{"compound": "monoclinic WP2", "method": "r2SCAN+SOC", "DOS near E_F (about ±0.2 eV) [states/eV per atom]": 0.265}
{"compound": "Rh2NiInB", "space_group": "P4/mmm", "method": "OFR2", "remark": "doubtful: the average over energy may be far from the value at the Fermi level itself, and can even change the other way", "DOS near E_F (about ±0.2 eV) [states/eV per atom]": 0.217}
{"compound": "CaAu2Si2", "space_group": "I4/mmm", "method": "DFT (r2SCAN)", "DOS near E_F (about ±0.2 eV) [states/eV per atom]": 0.259}
{"compound": "Hf3GaN2", "space_group": "Immm", "method": "DFT-PBEsol", "DOS near E_F (about ±0.2 eV) [states/eV per atom]": 0.284}
{"compound": "ZrNiSi", "space_group": "P63mc", "method": "SOGGA", "DOS near E_F (about ±0.2 eV) [states/eV per atom]": 0.266}
{"compound": "Ni5Cu", "space_group": "P4/mmm", "system": "at the lattice parameters of Ni5Ag", "method": "DFT-PBEsol", "DOS near E_F (about ±0.2 eV) [states/eV per atom]": 1.606, "spin polarisation of the electronic states near the Fermi level [%]": -76.04, "maximum site-projected spin moment [μB]": 0.705}
{"compound": "TiWNbC3", "space_group": "P3m1", "method": "hybrid DFT (HSE06)", "DOS near E_F (about ±0.2 eV) [states/eV per atom]": 0.270, "Hill-averaged shear modulus G_H [GPa]": 228.8, "Young's modulus E in the Hill approximation [GPa]": 559.4, "C11 [GPa]": 637.0, "C12 [GPa]": 168.4, "C13 [GPa]": 204.4}
{"compound": "CaCo2SiSn", "space_group": "I4mm", "method": "BEEF-vdW", "DOS near E_F (about ±0.2 eV) [states/eV per atom]": 0.476}
{"compound": "HfMoS3Te", "space_group": "P3m1", "method": "MS-PBEl", "DOS near E_F (about ±0.2 eV) [states/eV per atom]": 0.577}
{"compound": "BaAgSn", "space_group": "P-6m2", "method": "DFT (r2SCAN)", "remark": "doubtful", "DOS near E_F (about ±0.2 eV) [states/eV per atom]": 0.470}
{"compound": "Y2SiS", "space_group": "R-3m", "method": "hybrid DFT (HSE06)", "DOS near E_F (about ±0.2 eV) [states/eV per atom]": 0.182, "average v_F [10⁵ m/s]": 5.579, "Hill-averaged shear modulus G_H [GPa]": 46.33, "Young's modulus E in the Hill approximation [GPa]": 114.7, "C11 [GPa]": 122.4, "C12 [GPa]": 44.57}
{"compound": "Ge3Pb5", "space_group": "P-43m", "method": "DFT (LDA)", "DOS near E_F (about ±0.2 eV) [states/eV per atom]": 0.201}
{"compound": "SrMgAu2Zn2", "space_group": "P-3m1", "method": "OFR2", "DOS near E_F (about ±0.2 eV) [states/eV per atom]": 0.398}
{"compound": "WGeSi", "space_group": "I4mm", "method": "hybrid DFT (HSE06)", "DOS near E_F (about ±0.2 eV) [states/eV per atom]": 0.060, "Hill-averaged shear modulus G_H [GPa]": 192.2, "Young's modulus E in the Hill approximation [GPa]": 446.2, "polycrystalline Poisson's ratio ν (Hill average)": 0.161, "longitudinal wave velocity of the polycrystalline aggregate [km/s]": 6.534, "aggregate shear-wave velocity V_S [km/s]": 4.154}
{"compound": "Hf6NiGe2", "space_group": "P-62m", "method": "r2SCAN+SOC", "DOS near E_F (about ±0.2 eV) [states/eV per atom]": 0.803}
{"compound": "Hf2SnN", "space_group": "P63/mmc", "system": "on the lattice of Ti2SnN", "method": "DFT (r2SCAN)", "DOS near E_F (about ±0.2 eV) [states/eV per atom]": 0.332}
{"compound": "In2AlBSb4", "space_group": "Amm2", "method": "mBEEF", "DOS near E_F (about ±0.2 eV) [states/eV per atom]": 0.041}
{"compound": "MgLaZn2Ge2", "space_group": "P-3m1", "method": "vdW-DF-cx", "DOS near E_F (about ±0.2 eV) [states/eV per atom]": 0.324}
{"compound": "Ir3In", "space_group": "Pm-3m", "system": "at the lattice parameters of Pt3In", "method": "DFT (r2SCAN)", "DOS near E_F (about ±0.2 eV) [states/eV per atom]": 1.038}
{"compound": "MgSn3", "space_group": "I4/mmm", "method": "AM05", "remark": "doubtful", "DOS near E_F (about ±0.2 eV) [states/eV per atom]": 0.514, "average v_F [10⁵ m/s]": 10.30}
{"compound": "LuIr", "space_group": "P63/mmc", "system": "uniaxially strained by +2.4% along [0001], zero transverse strain", "method": "r2SCAN+D3(BJ)+SOC", "DOS near E_F (about ±0.2 eV) [states/eV per atom]": 0.745, "average v_F [10⁵ m/s]": 3.878, "E(ε) − E(0) [meV atom⁻¹]": 8.868, "uniaxial tensile stress (negative in compression) [GPa]": 5.375}
{"compound": "TiTaAl6", "space_group": "P4/mmm", "method": "HISS", "DOS near E_F (about ±0.2 eV) [states/eV per atom]": 0.214}
{"compound": "Mo4SnPN2", "space_group": "P-6m2", "method": "HISS", "DOS near E_F (about ±0.2 eV) [states/eV per atom]": 0.261}
{"compound": "Ta3Ga", "space_group": "P4/mmm", "method": "GAM", "DOS near E_F (about ±0.2 eV) [states/eV per atom]": 0.564}